* orthorhombic LaBO3(011)/zircon-type ZrSiO4(110): r2SCAN+rVV10 with HSE06 band edges valence band offset (LaBO3 relative to ZrSiO4) 1.36 eV, conduction band offset (LaBO3 relative to ZrSiO4) 1.61 eV
* amorphous Hf0.5Si0.5O1.45N0.36/4H-SiC: r2SCAN meta-GGA (remark: a learned potential made the glass) dielectric layer mass density 5.659 g/cc, insulator ε_∞ 3.457
* ZrSeS on PtSeS: HSE06 with r2SCAN's spin-orbit shift calculated energy gap of PtSeS 2.111 eV, calculated energy gap of ZrSeS 1.376 eV
* spinel MgSc2S4(100)/tetragonal TeO2(100) junction: r2SCAN+rVV10 work of separation (WoS) 1.18 J/m2, shortest film–substrate distance 1.96 Å, interface dipole barrier 1.58 eV